DFT results

| Crystal | Space group | Case | Functional | Result |
|---|---|---|---|---|
| AuGeAs | C2 | at 300 K | r2SCAN meta-GGA | lattice thermal conductivity 20 W/(m K); isotopically pure lattice thermal conductivity 20 W/(m K); lattice thermal conductivity in 100 nm grains 8.0 W/(m K); lattice thermal diffusivity 11 mm²/s; isochoric heat capacity 1.79 MJ/(m³ K); heat capacity weighted anharmonic linewidth percent of frequency 0.47 |
| FeIn2PuO8 | Cmmm | at 300 K | r²SCAN+U | lattice thermal conductivity (a) 8.8 W/(m K); lattice thermal conductivity (b) 4.0 W/(m K); lattice thermal conductivity (c) 6.4 W/(m K) |